Q: What does LDA give for SrCa2NP (space group #123)?
A: The formation energy from the elements is -1.12 eV atom⁻¹.

Task: estimate the PET-OMat-S (machine-learned potential) result for SrPd2In (space group #194).
Answer: Hill-averaged shear modulus GH 23.32 GPa, VRH Young's modulus 59.37 GPa, C11 107.5 GPa, C12 53.54 GPa, C13 16.30 GPa and C33 50.24 GPa

Task: estimate the PBEsol result for BeS (space group P42/mnm).
Answer: volume 14.8 Å3/atom

Q: What does HSEsol give for Mg4BeSe2Te3 (space group #44)?
A: The frequency of the lowest Γ-point optical mode (negative values denote imaginary frequencies) is 37.08 cm⁻¹.

Q: What does r2SCAN give for V5Mo2 (space group #139)?
A: The frequency of the lowest Γ-point optical mode (negative values denote imaginary frequencies) is 22.41 cm⁻¹.

Q: What does PET-OMAD-S (machine-learned potential) give for RbMgAsCl6 (space group P312)?
A: The bulk modulus is 17 GPa.

Q: What does PET-OMAD-S (machine-learned potential) give for ordered CdS0.5Se0.25Te0.25 (space group #160) (+1.5% uniaxial strain along [1-100], other dimensions held)?
A: The frequency of the lowest Γ-point optical mode (negative values denote imaginary frequencies) is 24.96 cm⁻¹.

Q: What does PBEsol give for YAl2 (space group #191)?
A: The frequency of the lowest Γ-point optical mode (negative values denote imaginary frequencies) is 154.7 cm⁻¹.

Task: estimate the LDA result for GeSi9C2 (space group Pmm2) (+0.8% uniaxial strain along [100]).
Answer: density of electronic states g(E) within roughly 0.4 eV on either side of the Fermi level 0.066 states/eV per atom

Task: estimate the WC result for double half-Heusler Ti2Ni2InSb.
Answer: volume 17.0 Å3/atom

Q: What does mBEEF give for KScCdF6 (space group P312)?
A: The formation energy from the elements is -3.37 eV atom⁻¹.

Task: estimate the r2SCAN result for AgScSiSe4 (space group #82).
Answer: static k value 9.2

Task: estimate the r2SCAN result for ordered Mg0.25Hg0.25Zn0.5Se (space group #156).
Answer: hole conductivity effective mass (directional harmonic mean) 0.307 m₀

Q: What does PBEsol give for Y4Te3Se3S (space group #5)?
A: The mean clamped-ion dielectric constant is 9.261 and the directionally averaged long-wavelength refractive index is 3.043.

Q: What does optB88-vdW give for BaPbCl4 (space group P4/mmm)?
A: The frequency of the lowest Γ-point optical mode (negative values denote imaginary frequencies) is 32.35 cm⁻¹.

Q: What does MS-B86bl give for AgZr3 (space group #139) (on the lattice of MgZr3)?
A: The density of electronic states g(E) within roughly 0.2 eV on either side of the Fermi level is 1.288 states/eV per atom and the mean Fermi speed is 2.486 10⁵ m/s.

Q: What does RPA@r²SCAN give for ordered LiCd0.5Zn0.5As (space group #160)?
A: The formation energy from the elements is -0.58 eV atom⁻¹.

Task: estimate the r2SCAN result for Pd3Pt (space group #139).
Answer: intrinsic resistivity at 300 K 13.3 μΩ-cm

Task: estimate the PET-MAD-S 1.6 (machine-learned potential) result for Ca2LaAgF8 (space group #139).
Answer: formation energy from the elements -3.80 eV atom⁻¹

Task: estimate the PBEsol result for NaCa2AgBr6 (space group R3).
Answer: average electron effective mass 0.34 m₀

Task: estimate the DD-r²SCANH+SOC result for YAlCl6 (space group #5).
Answer: calculated smallest direct gap 7.981 eV

Task: estimate the OFR2 result for LiMgIrSn (space group #216).
Answer: density of electronic states g(E) within roughly 0.2 eV on either side of the Fermi level 0.411 states/eV per atom and mean Fermi speed 7.675 10⁵ m/s

Task: estimate the v2-sregTM result for ordered AlP0.8Sb0.2 (space group #82).
Answer: calculated band-gap energy 1.53 eV

Task: estimate the SevenNet-0 (machine-learned potential) result for NbTi3Si2Ge2 (space group #6) (remark: without LO-TO splitting).
Answer: ω_max(Γ) 336 cm⁻¹

Task: estimate the r2SCAN result for Na2LiTl2Br5 (space group C2/m).
Answer: crystal density 4.786 g/cm^3, mean nearest-neighbour distance 2.936 Å, lattice constant a 15.65 Å, b 4.268 Å, cell parameter along the c axis 11.04 Å and conventional unit-cell parameter β 125.9 deg

Task: estimate the AM05 result for Sr2HgO2Cl2 (space group #12).
Answer: average electron effective mass 0.56 m₀

Task: estimate the r2SCAN result for BaHfSb2O8 (space group C2/m) (on the lattice of BaHfAs2O8).
Answer: frequency of the lowest Γ-point optical mode (negative values denote imaginary frequencies) -45.31 cm⁻¹, mean clamped-ion dielectric constant 3.433 and directionally averaged long-wavelength refractive index 1.853

Q: What does AM05 give for Sc6Sn2SiTe3 (space group #12) (at 1 GPa)?
A: The calculated band-gap energy is 0.00 eV.

Q: What does r2SCAN give for RbLi2YCl6 (space group R-3) (remark: doubtful)?
A: The hole conductivity effective mass (directional harmonic mean) is 1.613 m₀.

Q: What does rev-vdW-DF2 give for YLuBiO2 (space group #107)?
A: The density of electronic states g(E) within roughly 0.2 eV on either side of the Fermi level is 0.120 states/eV per atom.

Task: estimate the LDA result for Mg2CoZn2Cu (space group #12).
Answer: density of electronic states g(E) within roughly 0.2 eV on either side of the Fermi level 0.446 states/eV per atom

Task: estimate the r2SCAN result for NbTaW2Mo4 (space group P4/mmm).
Answer: crystal density 13.16 g/cm^3, mean nearest-neighbour distance 2.759 Å, lattice constant a 4.505 Å, cell parameter along the c axis 6.375 Å and average Nb-site bond length (8 nearest neighbors) 2.758 Å